DFT results

At the r2SCAN level, Cu at the (10-11)[1-210] symmetric tilt boundary in hexagonal close-packed Ru (occupying Ru lattice sites, 7.6 solutes per nm²) shows a shortest Cu-Ru distance of 2.48 Å, a shortest Cu-Cu distance of 2.70 Å, a Bader charge of the Cu solute of 0.04 e and an expansion normal to the boundary, relative to the clean one of -0.17 Å.